First-principles data

When a Ga atom (bonded to 4 O; 2.92 Å from the defect) at interstitial H (charge +1; as a hydroxyl; nearest metals Ga at 2.3 Å, Ga at 2.4 Å, Zn at 2.6 Å, Zn at 2.6 Å and Ga at 2.9 Å) in a-InGaZnO₄ is calculated with r2SCAN (remark: such values missed their lab check; a learned potential made the glass), the ⁷¹Ga quadrupole coupling C_Q (eQV_zz/h) is 15.1 MHz and the quadrupole asymmetry parameter η is 0.62.

When a Hf atom (in C7H12HfN; bonded to H, N and 5 C, and to O of the surface) of the adsorbed product of the step O-Hf(C5H5)(NMe2)2* + H2 → O-HfH(C5H5)(NMe2)* + HNMe2 (earlier: HfCp(NMe2)3 binds at O-H and loses NMe2 as HNMe2) on silanol-terminated SiO₂ (α-cristobalite, (101) face) with 4.9 single ≡Si–OH sites per nm² (coverage 0.61 per nm²) is calculated with r2SCAN+rVV10 (remark: the product may have lower forms), the r(Hf-H) is 1.83 Å, the r(Hf-N) is 2.06 Å, the smallest bonded Hf–C distance is 2.47 Å, the longest Hf–C bond is 2.52 Å, the interatomic distance of the Hf-O bond (adsorbate to substrate) is 1.94 Å and the vertical distance above the highest heavy atom of the adsorbate-free surface is 1.5 Å.